Computed values

When Al2 Ru1 (Fm3̄m) is calculated with HSE06, the volume is 16.3 Å3/atom.

When Al1 Mo5 Ti1 (Fmm2) is calculated with PBEsol, the volume is 15.3 Å3/atom.